DFT results

When Li2HfI6 (space group R-3) is calculated with PET-OMAD-S+D3(BJ) (machine-learned potential), the volume per atom is 30 Å³/atom.